PBEsol on HSE06 geometries run on m-hafnium oxide, Ti_i center, charge +3, spin 1/2, about C1 symmetry, nucleus: Hf with 7 O at 2.00 to 2.29 Å, 3.17 Å from the atom with the most spin (remark: hardly checked against measurements for such a metal; the isotropic part lacks core polarization) finished: isotropic ¹⁷⁷Hf hyperfine coupling a = 13.0 MHz, axial ¹⁷⁷Hf hyperfine coupling b (A∥ = a + 2b) = 0.53 MHz